Simulation summary

crystal	space group	case	theory	remark	result	experiment
trinickel carbide (Ni₃C)	P6₃22	-	PBEsol	-	average volume per atom 9.5 Å3/atom	-
AuCu₂	Cmcm	-	PBEsol	-	ΔHf -0.04 eV/atom	-
Sr₄Ag₄AsPBi₂	P3m1	superlattice, 1/1 stacking	PBEsol	-	589 nm reflectivity 55.00 %; 589 nm refractive index 5.004; optical extinction coefficient at a wavelength of 589 nm 2.905; 193 nm refractive index 1.270; optical extinction coefficient at a wavelength of 193 nm 1.869	-
ScNiGa	Imma	-	r2SCAN+rVV10	-	density of states within about 0.4 eV of the Fermi energy 0.626 states/eV per atom	-
L21 Co₂FeAl	-	-	r2SCAN	-	average volume per atom 11.3 Å3/atom	-
Zr₄IrCu	P4/mmm	-	r2SCAN+SOC	-	density of states within about 0.4 eV of the Fermi energy 0.702 states/eV per atom	-
SnAt₂	-	two-dimensional structure, 180°-twisted bilayer, At-on-At stacking	LDA (VWN)	-	calculated Eg^dir 1.591 eV	-
Ir2Co3	I4/mmm	-	r2SCAN	-	net magnetic moment μ 1.29 Bohr magnetons per atom	-
IrCo₃	Imm2	-	TM	-	net magnetic moment μ 1.35 Bohr magnetons per atom	-
TaNbB4	P6/mmm	2 + 2 superlattice	HSE06	-	ΔHf -0.77 eV/atom	-
Ni6MnBi	R-3m	2 + 2 superlattice	PBEsol	-	net magnetic moment μ 0.61 Bohr magnetons per atom	-
MgCu2SnS4	P-42m	-	r2SCAN	-	average volume per atom 20.5 Å3/atom	-
Gd₂SbO₂	I4/mmm	-	HSE06	-	ΔHf -2.76 eV/atom	-
WSTe	-	two-dimensional structure, 2L, θ = 180°, S atop Te	r2SCAN+D3(BJ)	-	calculated energy gap 0.00 eV	-
Ti₄ZnGaN₂	P6̄m2	superlattice, 1/1 stacking	LDA	-	calculated energy gap 0.00 eV	-
Sr₂Fe₂As₂N	C2/m	-	PBEsol	-	ΔHf -0.79 eV/atom	-
Ru₃AsP	P3m1	superlattice, 3/3 stacking	HSE06	-	average volume per atom 14.2 Å3/atom	-
HfZrO4	P21	2 + 2 superlattice	PBEsol	doubtful	directional harmonic mean hole mass ⟨1/mh*⟩⁻¹ 3.080 m_0	-
Ta2Te2Se3S3	Pm	1 + 1 superlattice	HSE12	-	density of states within about 0.4 eV of the Fermi energy 0.200 states/eV per atom	-
MgSiSb₂	I4̄2d	-	LDA	doubtful: it includes the strain energy of another functional's geometry	ΔHf -0.03 eV/atom	-
fluorite-type tin(IV) oxide	Fm3̄m	-	PET-OMat-S (machine-learned potential)	-	K0 175 GPa	SnO2 (P42/mnm): bulk modulus = 205 GPa
CrMoB	P4/mbm	superlattice, 1/1 stacking	PBEsol	-	average volume per atom 10.6 Å3/atom	-
CuInSeS	Pmm2	superlattice, 1/1 stacking	PBEsol+D3(BJ)	-	K0 76 GPa	-
SrCaPt4Sb4	P4mm	1 + 1 superlattice	PBEsol	-	ΔHf -0.74 eV/atom	-